amorphous InGaZnO4, Ga atom (bonded to 4 O; 2.67 Å from the defect) at an O vacancy holding one H (charge -1; as H on metal; the missing O was bonded to 1 In, 1 Ga and 1 Zn; nearest metals In at 1.9 Å, Ga at 2.1 Å, Zn at 2.1 Å, Ga at 2.8 Å and Ga at 3.2 Å) by r²SCAN (remark: such values missed their lab check; a learned potential made the glass; it may ionize in a larger cell; metals trap two of the electrons, and in HSE06 such forms are almost never as stable as charge +1) => quadrupole interaction constant C_Q of the ⁷¹Ga nucleus -14.0 MHz, quadrupole asymmetry parameter η 0.71
α-cristobalite SiO2(101) slab with single (Q3) silanols at a coverage of 4.9 nm⁻², C atom (in C4H13N2Zr; bonded to 3 H and N; C-N 1.45 Å; one of 3 alike) of the adsorbed product of the step O-Zr(NMe2)3* → O-ZrH(NMe2)2* + MeN=CH2 (earlier: Zr(NMe2)4 binds at O-H and loses NMe2 as HNMe2), surface coverage 0.61 nm⁻² by r2SCAN ΔSCF on r2SCAN+rVV10 geometries (remark: its lab check passed, but had no case like this; the product may have lower forms) => C 1s binding energy (referenced to the vacuum level of the adsorbate-free surface, calibrated to one measured line) 290.88 eV
gas-phase ion-pair formation e⁻ + HfCl2(OMe) → HfCl(OMe)⁺ + Cl⁻ + e⁻ by PBE0-D3(BJ)//ωB97X-D3(BJ) (remark: not checked against measurements) => thermochemical reaction threshold ΔE(0 K) 8.39 eV
Pca21-phase Hf0.5Zr0.5O2 doped with 3.12% La and 3.12% Al (cation-site basis) and containing 1.56% compensating O vacancies (O-site basis), zero stress, one Hf15Zr15LaAlO63 SQS supercell, coherent switching path through the t-phase by r2SCAN+rVV10 (remark: this method missed its lab check; the tetragonal structure is distorted; real films switch at far lower fields) => theoretical intrinsic coercivity from the steepest slope of the polarization-reversal path, forward 18.6 MV/cm, Ec (intrinsic, max. path slope, backward) 9.1 MV/cm
O_i in a-In-Ga-Zn-O (In:Ga:Zn = 4:2:3), at a site where it rests at charge 0 as a peroxide ion, with O bonded to Ga at 1.96 Å, In at 2.19 Å, and O bonded to In at 2.09 Å, Zn at 2.19 Å, In at 2.64 Å, Fermi level at the conduction band minimum, against ½O2 by HSE06 (relaxed in HSE06) (remark: a learned potential made the glass; not checked against measurements, and a related check on crystals missed; one site in one model) => defect formation energy E^f[X^q] for q = 0 1.22 eV
gaseous ScOBr, name: bromooxoscandium by binary-encounter-Bethe (BEB) theory on Hartree-Fock orbitals with an ωB97M-V threshold (remark: not checked against measurements; Hartree-Fock's electronic state may differ from DFT's) => peak total electron-impact ionisation cross-section 9.35 Å², peak position of the electron-impact ionization cross section 69 eV
gas-phase ion-pair formation e⁻ + Ru(allyl)Br(CO)3 → RuBr(CO)3⁻ + allyl⁺ + e⁻ by B2GP-PLYP-D3(BJ)//ωB97X-D3(BJ) (remark: not checked against measurements) => thermochemical reaction threshold ΔE(0 K) 7.60 eV
neon–xenon neutral-atom pair in isolation, putative electronic ground state by scalar-relativistic r2SCAN => energy of the highest occupied orbital at an internuclear distance of 1.8 Å -5.73 eV, energy of the highest occupied orbital at an internuclear distance of 2 Å -6.68 eV, energy of the highest occupied orbital at an internuclear distance of 2.2 Å -7.40 eV, energy of the highest occupied orbital at an internuclear distance of 2.4 Å -7.89 eV, energy of the highest occupied orbital at an internuclear distance of 2.6 Å -8.19 eV, energy of the highest occupied orbital at an internuclear distance of 2.8 Å -8.37 eV
amorphous In-Ga oxide (In:Ga = 3:1), O atom (neighbours In at 2.11 Å (which has 6 O), In at 2.17 Å (6 O), In at 2.17 Å (6 O)), defect-free, quenched sample 4, 1 eV broadening, energy scale calibrated to ZnO's measured peak by r2SCAN with a full core hole (remark: such values missed their lab check; a learned potential made the glass) => leading-edge position of the O K-edge XAS at σ_abs = 0.25 Mb 531.48 eV, center of mass of the O K-edge XAS spectrum between 528 and 548 eV 538.06 eV, O K-edge XANES peak energy (peak 1 of 2) 533.3 eV, E_peak (O K-edge XAS, 2nd of 2 peaks) 538.3 eV
amorphous In-Ga-Zn oxide (In:Ga:Zn = 5:1:3), In atom (neighbours O at 2.08, 2.12, 2.14 and 2.29 Å; nearest metal Ga at 2.99 Å; 1.94 Å from the defect) with the most spin in its sphere at an O vacancy (charge +1; the missing O was bonded to 3 In and 1 Zn; nearest metals In at 1.9 Å, In at 2.1 Å, In at 2.7 Å, Zn at 2.7 Å and In at 3.6 Å) by HSE06 on r2SCAN geometries (remark: not checked against measurements; a learned potential made the glass; it may ionize in a larger cell; this method's Ga and In couplings were 30 to 70% too small in two measured radicals; the isotropic part lacks core polarization; this form is never the stable one in HSE06) => A_iso(¹¹⁵In) 2534 MHz, A_min(¹¹⁵In) (hyperfine principal value of smallest magnitude) 2454 MHz, A_mid(¹¹⁵In) (hyperfine principal value of intermediate magnitude) 2456 MHz, strongest principal hyperfine coupling to the indium-115 nucleus 2692 MHz
clean (001)-oriented monoclinic HfO2 surface, surface Hf atom (bonded to 5 O, and to 2 O of the adsorbate; 1.1 Å below the adsorbate-free surface's top heavy atom) beside reacted acetic acid (split into C2H3O (on Hf and O) and OH (on Hf)), surface coverage 0.95 nm⁻² by PBEsol ΔSCF on r2SCAN+rVV10 geometries (remark: its lab check passed, but had no case like this; the surface is metastable, as it has a lower form; its calibration, in a metal, may not carry over; other products may be lower; less sure for a transition metal in a compound) => Hf 4f7/2 binding energy (referenced to the vacuum level of the adsorbate-free surface, calibrated to one measured line) 21.90 eV
surface-bound NH on the mixed Co/Si-terminated (100) plane of CoSi, supercell area of 1.17 nm² by rev-vdW-DF2 (remark: not checked against measurements; the surface itself rearranges; at best metastable in rev-vdW-DF2) => mean formation energy per adsorbate at 15.4 per nm², against NH3(g) and H2(g) 0.48 eV, mean formation energy per adsorbate at 16.2 per nm², against NH3(g) and H2(g) 0.51 eV, mean formation energy per adsorbate at 17.1 per nm², against NH3(g) and H2(g) 0.55 eV
isolated neutral Y–Y atom pair, interaction energy as a fraction of the bare internuclear repulsion, lowest state identified by scalar-relativistic r2SCAN (remark: not checked against measurements) => screening function at an interatomic distance of 0.7 Å 0.0241, screening function at an interatomic distance of 0.8 Å 0.0175, screening function at an interatomic distance of 0.9 Å 0.0128, screening function at an interatomic distance of 1 Å 0.00933, screening function at an interatomic distance of 1.1 Å 0.00683, screening function at an interatomic distance of 1.2 Å 0.00495
dangling bond of O3≡Ge• type near the Ge(001)/GeO2 interface, 3.7 Å into the amorphous GeO2 from interface 2, total charge 0, reaction: Ge• + HCl → Ge-Cl + H by HISS (remark: one path at one site in one model; the released atom ends up bonded, not free; an end point may not be fully relaxed; not checked against measurements) => ΔE(∞), reactants and products each at infinite separation 0.95 eV
gas-phase dissociative ionization e⁻ + Ge(NMe2)2 → Ge(NMe2) + NMe2⁺ + 2 e⁻ by B2GP-PLYP-D3(BJ)//ωB97X-D3(BJ) (remark: not checked against measurements; a ground state's spin is unsure; the ion is taken intact, though it has a lower isomer) => thermochemical reaction threshold ΔE(0 K) 11.74 eV
first TS of the aqueous GeH2(SiH3)-OH + H3PO4 reaction (Ge-O bond breaking, cluster model of SiGe), 3 further explicit waters, etchant at 1 mol/L, associative path; at this point: Ge-O forms and H transfer by ωB97M-V/SMD//B3LYP-D4 => Ge-O WBO (bond to leaving group) 0.53, charge of the central Ge in Knizia's intrinsic atomic orbital scheme 0.62 e, IAO atomic charge on the departing O atom -0.80 e, forming-bond Ge–O Wiberg index 0.18
reaction Mo(Cp)* → Mo* + (Cp)* on Si-terminated Mo3Si(110) by rev-vdW-DF2 (remark: this method puts whole depositions too far uphill) => reaction energy relative to isolated adsorbed species, without coadsorbate interactions 2.14 eV
(2×1) Si0.5Ge0.5(100) with one hydrogen atom chemisorbed on each atom of the surface dimers, etch step (*Si)SiH3 + H(g) → *Si• + SiH4(g) (H• breaking the last Si-Si back bond; once the site has reacted with 2 H2), at a site with one Si that starts bonded to H at 1.48, H at 1.49, H at 1.49 and Si at 2.35 Å, whose 2.35 Å bond breaks, 1.22 nm² cell by r2SCAN+rVV10 (remark: this method missed its lab check on barriers; no saddle was found; one random arrangement of the alloy; semilocal DFT tends to lower or remove radicals' barriers) => ΔE‡ relative to the initial state of the path 0.00 eV, max(E_later − E_earlier) over all pairs of states on the reaction pathway, desorption included 0.25 eV
rutile-structured TiO2 with 1 scandium substituted for titanium and 1 interstitially incorporated hydrogen per 16 formula units, most stable of the configurations tested, unstressed P1 structure, axes as in ideal rutile with a ≤ b by GGA-PBEsol (remark: not checked against measurements; the rutile cell can't hold a distortion that may lower it; functionals disagree on how polar it is; the cell is polar, so this may be a frozen ferroelectric's response; undoped rutile TiO2 comes out much too soft; includes local shifts around the defects) => ionic polarisation (point-charge model, formal valences) 7.8 μC/cm2
gaseous W(CO)3(PH3)⁺, doublet, cation of: tricarbonyl(phosphine)tungsten by ωB97X-D3(BJ) => ZPVE 1.436 eV
gas-phase dissociative electron attachment e⁻ + 2-C5F8 → CF3CCCF2 + CF3⁻, parent molecule: octafluoro-2-pentyne by ωB97M-V//ωB97X-D3(BJ) (remark: not checked against measurements) => thermochemical reaction threshold ΔE(0 K) 1.78 eV
short-circuited Pt(001)/PbTiO3(001)/Pt(001) capacitor with a tetragonal P4mm film, 17 cation layers, PbO-terminated, -1% biaxial strain, fcc Pt strained to match the film, abrupt interfaces, single domain by RPBE on r2SCAN+rVV10 geometries (remark: the same calculation in HSE06 missed its lab check) => electron SBH at the interface on the tail side of the polarization vector 1.22 eV, electron injection barrier at the electrode to which the polarization points 0.80 eV, hole Schottky barrier height with polarization pointing away from the interface 0.57 eV, φBp at the interface where P points from the film into the electrode 0.99 eV
vapor-phase ligand redistribution NbCl5 + Al(N(CH3)2)3 → Nb(N(CH3)2)Cl4 + Al(N(CH3)2)2Cl by ωB97X-D3(BJ) => entropy of reaction at 298 K and 1 bar 32.5 J/(mol K), ΔZPE of reaction 1.0 kJ mol⁻¹
splitting of SiF2CH3* into CH3* and SiF2* on the CoSi2(111) surface with silicon as the outermost layer by optB88-vdW//rev-vdW-DF2 (remark: not checked against measurements) => reaction energy relative to isolated adsorbed species, without coadsorbate interactions 0.25 eV